DFT results

Slack's formula on r2SCAN's elastic constants run on K3Bi2O2F5 [#139] finished: κ_lat at 300 K from Slack's equation = 1.6 W/mK
Slack's formula on r2SCAN+rVV10's elastic constants run on NaZnAs [#129] finished: κ_lat at 300 K from Slack's equation = 5.0 W/mK
Slack's formula on r2SCAN+rVV10's elastic constants run on CsICl2 [#205] finished: κ_lat at 300 K from Slack's equation = 0.0 W/mK
Slack's formula on PBEsol's elastic constants run on CsRbSe [#129] finished: κ_lat at 300 K from Slack's equation = 0.6 W/mK
Slack's formula on r2SCAN+rVV10's elastic constants run on Ca2PbI6 [P-3m1] finished: κ_lat at 300 K from Slack's equation = 0.6 W/mK
Slack's formula on r2SCAN's elastic constants run on BeCN2 [#33] finished: κ_lat at 300 K from Slack's equation = 172.7 W/mK
Slack's formula on r2SCAN+rVV10's elastic constants run on BaSc2ZrSe6 [#148] finished: κ_lat at 300 K from Slack's equation = 2.7 W/mK
Slack's formula on r2SCAN's elastic constants run on TiNiGe half-Heusler finished: κ_lat at 300 K from Slack's equation = 41.6 W/mK